First-principles data

HSE06 hybrid DFT run on TaNb2CrN2 [P4/nmm, tetragonal], Ni_Cr, 1 in 8 finished: density of states within about 0.4 eV of the Fermi level = 0.414 states/eV per atom
GGA-PBEsol run on ordered Hf0.5Ti0.5NiCuIn [P-4m2, tetragonal], Sn_In (site 1 of 2), 1 in 8 finished: density of states within about 0.4 eV of the Fermi level = 0.436 states/eV per atom
mBJ run on SrCu2O2 [Fddd] finished: computed widest gap near the Fermi level = 2.154 eV, computed gap between filled and empty levels = 2.154 eV [observed: SrCu2O2 (tetragonal, I41/amd): optical gap = 3.3 eV (direct, approximate)]
r2SCAN meta-GGA run on Y4Sb3Bi [I4/mmm, tetragonal] finished: density = 6.359 g/cm³, mean distance to the nearest neighbour = 3.108 Å, lattice constant a = 6.239 Å, lattice constant c = 12.48 Å, mean distance from Y to its 6 nearest neighbours = 3.119 Å
PET-MAD-S 1.6 (machine-learned potential) run on Fr6H2BrF3 [Cm] finished: volume = 33.3 Å³ per atom
r2SCAN+D4 run on AuF2 [Cmce, orthorhombic], atomically thin sheet, 1 layer finished: density of states within about 0.2 eV of the Fermi level = 0.605 states/eV per atom
SevenNet-0 (machine-learned potential) run on (110)-oriented cubic Rb3Bi surface, 6.3 Å film finished: surface energy = 0.00 J/m²
r2SCAN meta-GGA run on RuSnSe [P21/c] finished: shortest distance between two atoms = 2.411 Å
GGA-PBEsol run on Mg2Pd3Sb [C2/m, monoclinic] finished: volume = 16.3 Å³ per atom
r2SCAN meta-GGA run on GaAl2N2P [P3m1, trigonal], C_N (site 1 of 4), 6.25% C finished: lattice constant a = 3.341 Å, lattice constant c = 16.71 Å, mean distance from the doped site to its 4 nearest neighbours = 1.970 Å, change in volume per atom = -0.415 %
optB88-vdW run on SnPtSe4 [C2/m, monoclinic], atomically thin sheet, 2 layers finished: electron affinity = 4.94 eV
r2SCAN+rVV10 run on ZrTiN [C2/m, monoclinic] finished: formation energy = -1.42 eV per atom
SCAN+rVV10 run on TiTaMnIr, (110)-cut slab, about 9 Å thick (remark: doubtful) finished: largest spin moment on one atom = 2.016 μB
vdW-DF3-opt1 run on ZrICl [Cm, monoclinic] finished: computed band gap = 0.30 eV
r2SCAN meta-GGA run on MoSeTe [Pnnm, orthorhombic], atomically thin sheet, 1 layer finished: ionization potential = 5.15 eV
PBEsol+D3(BJ) run on (100)-oriented ordered Ga0.6Al0.4P surface [Imm2, orthorhombic], 7.7 Å film finished: ionization potential = 5.52 eV